First-principles data

An O atom (bonded to 1 In, 2 Ga and 1 Zn at 1.85 to 2.39 Å) in low-density amorphous structure of InGaZnO4 at 5.24 grams per cubic centimetre (defect-free, melt-quenched sample 2) was studied in r2SCAN meta-GGA (remark: such values missed their lab check; a learned potential made the glass; the sign means little, as η is near 1), where its quadrupole coupling C_Q of ¹⁷O equals 4.25 MHz and its field-gradient asymmetry η equals 0.90. An O atom (bonded to 3 Ga; 3.59 Å from the defect) at an O vacancy holding two H (charge 0; as two H on metals; the missing O was bonded to 1 In, 1 Ga and 2 Zn; nearest metals Zn at 1.7 Å, Ga at 1.9 Å, Zn at 2.3 Å, In at 2.4 Å and Zn at 3.5 Å) in amorphous InGaZnO_x (In/Ga/Zn molar ratio 1/3/2) was studied in HSE06 on r2SCAN geometries (remark: such values missed their lab check; a learned potential made the glass), where its quadrupole coupling C_Q of ¹⁷O equals 5.57 MHz. An O atom (bonded to 4 Zn at 1.93 to 2.02 Å) in amorphous In-Zn oxide (In:Zn = 1:5) (defect-free, quenched sample 1) was studied in r2SCAN meta-GGA (remark: such values missed their lab check; a learned potential made the glass), where its quadrupole coupling C_Q of ¹⁷O equals 2.07 MHz and its field-gradient asymmetry η equals 0.54. An O atom (bonded to 3 In; 2.55 Å from the defect) at an O vacancy (charge +2; the missing O was bonded to 3 In; nearest metals In at 2.1 Å, In at 2.2 Å, In at 2.6 Å, In at 2.7 Å and Zn at 3.6 Å) in amorphous InGaZnO_x (In/Ga/Zn molar ratio 3/1/2) was studied in r2SCAN meta-GGA (remark: such values missed their lab check; a learned potential made the glass), where its quadrupole coupling C_Q of ¹⁷O equals 5.99 MHz and its field-gradient asymmetry η equals 0.15. Within r2SCAN with semicore states, an O atom (bonded to 1 In and 3 Zn at 1.98 to 2.21 Å) in amorphous InGaZnO_x (In/Ga/Zn molar ratio 5/1/6) (defect-free, melt-quenched sample 1) (remark: such values missed their lab check; a learned potential made the glass) is found to have a quadrupole coupling C_Q of ¹⁷O of 3.36 MHz. An O atom (bonded to 2 In and 1 Ga; 3.98 Å from the defect) at interstitial H (charge +1; as a hydroxyl; nearest metals Ga at 2.4 Å, In at 2.5 Å, Ga at 2.6 Å, In at 2.7 Å and Ga at 2.8 Å) in amorphous In-Ga oxide (In:Ga = 1:2) was studied in r2SCAN meta-GGA (remark: such values missed their lab check; a learned potential made the glass), where its quadrupole coupling C_Q of ¹⁷O equals 5.39 MHz and its field-gradient asymmetry η equals 0.21. An O atom (bonded to 2 In and 2 Zn; 2.88 Å from the defect) at interstitial H (charge -1; as H on metal; nearest metals Zn at 1.6 Å, In at 2.0 Å, Zn at 2.3 Å, Zn at 2.8 Å and In at 3.3 Å) in a-InZnO (In:Zn = 1:2) was studied in r2SCAN meta-GGA (remark: such values missed their lab check; a learned potential made the glass; usually not the lowest form at this charge), where its quadrupole coupling C_Q of ¹⁷O equals 4.05 MHz and its field-gradient asymmetry η equals 0.08. An O atom (bonded to 2 In and 1 Ga; 2.72 Å from the defect) at interstitial H (charge -1; as H on metal; nearest metals Ga at 1.6 Å, Zn at 2.4 Å, In at 2.7 Å, In at 3.3 Å and In at 3.3 Å) in amorphous InGaZnO_x (In/Ga/Zn molar ratio 2/1/1) was studied in r2SCAN meta-GGA (remark: such values missed their lab check; a learned potential made the glass; usually not the lowest form at this charge), where its quadrupole coupling C_Q of ¹⁷O equals 4.78 MHz and its field-gradient asymmetry η equals 0.49. An O atom (bonded to 2 In and 2 Zn at 1.94 to 2.21 Å) in amorphous In-Zn oxide (In:Zn = 1:3) (defect-free, quenched sample 4) was studied in r2SCAN meta-GGA (remark: such values missed their lab check; a learned potential made the glass), where its quadrupole coupling C_Q of ¹⁷O equals -0.97 MHz and its field-gradient asymmetry η equals 0.89. An O atom (bonded to 3 In and 1 Zn; 3.82 Å from the defect) at interstitial H (charge +1; as a hydroxyl; nearest metals In at 2.3 Å, Zn at 2.5 Å, In at 2.6 Å, In at 2.6 Å and In at 2.9 Å) in a-InZnO (In:Zn = 1:1) was studied in r2SCAN meta-GGA (remark: such values missed their lab check; a learned potential made the glass), where its quadrupole coupling C_Q of ¹⁷O equals 2.21 MHz and its field-gradient asymmetry η equals 0.87. An O atom (bonded to 3 Ga; 2.99 Å from the defect) at an O vacancy holding one H (charge +1; as H on metal; the missing O was bonded to 4 Ga; nearest metals Ga at 1.8 Å, Ga at 2.1 Å, Ga at 2.2 Å, Ga at 2.3 Å and Ga at 3.4 Å) in a-Ga2O3 was studied in r2SCAN meta-GGA (remark: such values missed their lab check; a learned potential made the glass), where its quadrupole coupling C_Q of ¹⁷O equals 5.10 MHz and its field-gradient asymmetry η equals 0.38. Within r2SCAN with semicore states, an O atom (bonded to 2 Ga and 1 Zn at 1.84 to 2.05 Å) in amorphous In-Ga-Zn oxide (In:Ga:Zn = 2:1:3) (defect-free, quenched sample 2) (remark: such values missed their lab check; a learned potential made the glass) is found to have a quadrupole coupling C_Q of ¹⁷O of -4.29 MHz. Within HSE06 on r2SCAN geometries, an O atom (bonded to 3 In and 1 Zn at 2.06 to 2.27 Å) in amorphous InGaZnO_x (In/Ga/Zn molar ratio 5/1/3) (defect-free, melt-quenched sample 3) (remark: such values missed their lab check; a learned potential made the glass) is found to have a quadrupole coupling C_Q of ¹⁷O of 2.76 MHz. Within HSE06 on r2SCAN geometries, an O atom (bonded to 1 Ga and 2 Zn; 3.10 Å from the defect) at an O vacancy (charge +2; the missing O was bonded to 1 In, 1 Ga and 2 Zn; nearest metals Zn at 1.7 Å, In at 2.3 Å, Ga at 2.5 Å, Zn at 3.1 Å and Zn at 3.3 Å) in amorphous InGaZnO_x (In/Ga/Zn molar ratio 1/1/2) (remark: such values missed their lab check; a learned potential made the glass; includes a lasting rearrangement of the glass) is found to have a quadrupole coupling C_Q of ¹⁷O of 6.24 MHz. An O atom (bonded to 2 In and 1 Ga; 2.97 Å from the defect) at interstitial H (charge -1; as H on metal; nearest metals In at 1.9 Å, In at 2.3 Å, In at 2.9 Å, Ga at 3.1 Å and Ga at 3.4 Å) in amorphous In-Ga-Zn oxide (In:Ga:Zn = 10:1:1) was studied in HSE06 on r2SCAN geometries (remark: such values missed their lab check; a learned potential made the glass; usually not the lowest form at this charge), where its quadrupole coupling C_Q of ¹⁷O equals 6.52 MHz. An O atom (neighbours Ga at 1.83 Å (which has 5 O), Zn at 1.83 Å (4 O), Ga at 1.85 Å (4 O); 2.98 Å from the defect) at an O vacancy holding one H (charge +1; as H on metal; the missing O was bonded to 3 Ga; nearest metals Ga at 1.9 Å, Ga at 2.4 Å, Ga at 2.6 Å, Ga at 3.0 Å and Zn at 3.3 Å) in amorphous Ga-Zn oxide (Ga:Zn = 2:1) was studied in HSE06 on r2SCAN geometries (remark: such values missed their lab check; a learned potential made the glass; includes a lasting rearrangement of the glass), where its quadrupole coupling C_Q of ¹⁷O equals 6.65 MHz and its field-gradient asymmetry η equals 0.06.